First-principles data

| Formula | Space group | System | Method | Remark | Result |
|---|---|---|---|---|---|
| germanium monoxide | Pca2₁ | Ni_{Ge}, optimal growth conditions for forming the defect | r2SCAN+rVV10 with HSE06 band edges | - | ΔE_f(q = 0) with the Fermi energy at the VBM 2.10 eV; ΔE_f(q = -1) with the Fermi energy at the VBM 3.31 eV; ΔE_f(q = -2) with the Fermi energy at the VBM 4.70 eV |
| cubic sodium sulfide | - | Cuᵢ, optimal growth conditions for forming the defect | r2SCAN with HSE06 band edges | - | ΔE_f(q = +3) with the Fermi energy at the VBM -0.01 eV; ΔE_f(q = +2) with the Fermi energy at the VBM -0.77 eV; ΔE_f(q = +1) with the Fermi energy at the VBM -0.23 eV; ΔE_f(q = 0) with the Fermi energy at the VBM 3.10 eV; ΔE_f(q = -1) with the Fermi energy at the VBM 6.14 eV |
| Mg₃WN₄ | Pmn2₁ | V_{Mg}, site at 0 0.16 0, multiplicity 2, Wyckoff letter a | r2SCAN with HSE06 band edges | - | (−/2−) defect level above the top of the valence band 1.62 eV; (−/2−) defect level below the bottom of the conduction band 3.21 eV |
| CsTaB₂O₆ | Pmn2₁ | Si_{B}, optimal growth conditions for forming the defect | r2SCAN with HSE06 band edges | - | ΔE_f(q = +1) with the Fermi energy at the VBM -0.94 eV; ΔE_f(q = 0) with the Fermi energy at the VBM 2.26 eV; ΔE_f(q = -1) with the Fermi energy at the VBM 5.61 eV |
| Nb₂RhPt | I4/mmm | (101)-oriented surface, outermost layer a half-occupied layer of Rh, subsurface Nb | r²SCAN | - | work function 3.99 eV |
| Ba2MgMoO6 | Fm-3m | Mo on Mg's site | HSE | further charges may be stable | (4+/3+) defect level above the top of the valence band 3.01 eV; (4+/3+) defect level below the bottom of the conduction band 0.44 eV; (3+/+) defect level above the top of the valence band 3.21 eV; (3+/+) defect level below the bottom of the conduction band 0.24 eV |
| NaInSnS₄ | I4̄ | hole trapped by its own lattice distortion | r2SCAN+rVV10 | - | E_trap 0.33 eV; E_t − E_v 1.01 eV; energy cost of the lattice distortion 0.68 eV; hopping activation energy E_a 0.14 eV |
| Sr6HfO8 | Fm-3m | (100) surface, ending in Sr2HfO4 over O, from the bulk band edges | HSE | - | ionization energy 5.24 eV |
| cubic lanthanum aluminate | - | (210)-oriented surface, outermost layer a half-occupied layer of LaO, subsurface AlO₂ | r²SCAN | - | isotropic part of the surface stress tensor (positive for tension) 0.5 N/m |
| Ti5RhSb2 | I4/mcm | (100) surface, ending in Ti over Sb | r²SCAN | - | isotropic part of the surface stress tensor (positive for tension) 1.1 N/m |
| AlTa₃N₄ | Pm3̄m | (111)-oriented surface, outermost layer AlTa₃, subsurface 4 N and, on the other side, outermost layer 4 N, subsurface AlTa₃ | r²SCAN | - | mean surface stress (f_xx + f_yy)/2 (tension positive) 0.8 N/m |
| RbSbBrF₃ | P1̄ | V_{F}, Wyckoff 2i, at 0.22 0.26 0.7 in direct coordinates | r2SCAN with HSE06 band edges | - | (+/0) defect level above the top of the valence band 2.63 eV; donor ionization energy (+/0) 2.14 eV; acceptor ionization energy (0/−) 2.96 eV; (0/−) defect level below the bottom of the conduction band 1.81 eV |